Calculations on a substitutional gold atom (Au_C) in carbon (C) in No. 227 (total magnetization (μB): 2 for q = -1, 1 for q = -2) with HISS (remark: from an extrapolated curve; such barriers missed their lab check, and real ones can be far lower) yield a classical barrier to electron trapping by the defect in charge state -1, from configuration-coordinate curves of 1.06 eV.
With DD-r2SCAN, we obtain for a defect pair of an oxygen vacancy and sulfur incorporated on the oxygen sublattice (V_O–S_O) in m-hafnia (O sites with 3 Hf ligands, mean bond length 2.08 Å, and 3 Hf ligands, mean bond length 2.08 Å, net spin moment 1 μB when the charge is +3 and 0 μB when it is +2, metastable geometry at charge +2) (remark: it has rearranged away from the named sites; one charge is never the lowest (negative U); the host also self-traps holes; such barriers missed their lab check, and real ones can be far lower) a classical activation energy for hole capture at charge +2, from the CC diagram of 0.07 eV and a Marcus-theory energy barrier to hole capture, initial charge +2 of 0.03 eV.
With HISS, we obtain for B on Al's site next to a vacancy of N in wurtzite AlN in P63mc (net spin 1 μB at charge -2 and 0 μB at charge -3, in a metastable form at charge -2) (remark: it has rearranged away from the named sites; one charge is never the lowest (negative U); the same atoms are lower as another defect; such barriers missed their lab check, and real ones can be far lower) a classical barrier to electron trapping by the defect in charge state -2, from configuration-coordinate curves of 0.00 eV and a Marcus activation energy for electron capture by the defect in charge state -2 of 0.00 eV.
With HSE06, we obtain for manganese incorporated on the titanium sublattice (Mn_Ti) in tetragonal STO (total magnetization (μB): 3 for q = 0, 4 for q = -1) (remark: the carrier changes its orbital on the way; depends on the cell's size; may include a distortion of the host itself; from an extrapolated curve; such barriers missed their lab check, and real ones can be far lower) a classical barrier to electron trapping by the defect in charge state 0, from configuration-coordinate curves of 0.01 eV.